Within r²SCAN+D3(BJ), trigonal ZrHf4S2Se8 (No. 156) is found to have a computed maximum gap around the Fermi energy of 0.627 eV and a computed E_LUMO − E_HOMO of 0.627 eV.

Within DD-r²SCANH, orthorhombic MgCdZn2O4 (magnesium cadmium zinc oxide) (No. 25) is found to have a computed maximum gap around the Fermi energy of 3.205 eV and a computed E_LUMO − E_HOMO of 3.205 eV.

A substitutional tin impurity at the germanium site (SnGe) in thortveitite-type scandium pyrogermanate (1 in 6) was studied in hybrid DFT (HSE06), where its computed maximum gap around the Fermi energy equals 5.886 eV and its computed E_LUMO − E_HOMO equals 5.886 eV.

Within hybrid DFT (HSE06), Hf8AgAu7In8 (Fmm2) (close pair) is found to have a computed maximum gap around the Fermi energy of 0.465 eV, a computed E_LUMO − E_HOMO of 0.465 eV and a defect pairing energy (negative when pairing is favourable) of -0.001 eV.